Calculated properties

NbRu2Al (P4/mmm), (110) surface, 6.6 Å film by PBE -> density of states within about 0.2 eV of the Fermi level 0.792 states/eV per atom
NiPd2IrGe2(001) surface (P-4m2), 12.7 Å thick film by r²SCAN -> density of states within about 0.2 eV of the Fermi level 0.429 states/eV per atom
AgCo(10-10) surface (R-3m), 6.3 Å thick film by PBE -> density of states within about 0.2 eV of the Fermi level 1.169 states/eV per atom, spin polarisation near the Fermi level -71.41 %, largest spin moment on one atom 1.858 μB
TiIrSi2 (P21/m), (010) surface, 4.0 Å film by PBEsol -> density of states within about 0.2 eV of the Fermi level 0.563 states/eV per atom